First-principles data

4H-SiC(000$\bar{1}$) with all other sites capped by H, reaction GeH4(g) → GeH3* + H* (dissociative adsorption) at two neighbouring top atoms (bare C and bare C), lateral cell area of 0.98 nm² by r2SCAN+rVV10 (remark: its electronic state is in doubt; the saddle covers only part of the step) → Ge-C distance at the transition state (a bond that the reaction forms) 4.38 Å, H-C distance at the transition state (a bond that the reaction forms) 1.76 Å, Ge-H distance at the transition state (a bond that the reaction breaks) 1.59 Å, lower bound on the transition state's imaginary frequency 127 cm-1